First-principles data

| Compound | System | Functional | Remark | (0/-1) charge transition level above the VBM of monolayer WSe$_2$ [eV] | Thermodynamic (0/-1) charge-state transition level below the CB minimum of single-layer WSe$_2$ [eV] | Transition level above valence band of h-BN (0/-1) [eV] | Transition level below conduction band of h-BN (0/-1) [eV] | (-1/-2) charge transition level above the VBM of monolayer WSe$_2$ [eV] | Thermodynamic (-1/-2) charge-state transition level below the CB minimum of single-layer WSe$_2$ [eV] |
|---|---|---|---|---|---|---|---|---|---|
| a W vacancy near the interface of h-BN on monolayer WSe2 | 3.2 Å into the monolayer WSe2 from interface 2, at a site bonded to 6 Se | HSE06+D3(BJ) | one site in one model; includes a wider rearrangement of the stack; the carrier is trapped on other atoms nearby; not converged with the cell's size; this method missed its lab check | 0.59 | 1.16 | 2.12 | 3.41 | 1.22 | 0.53 |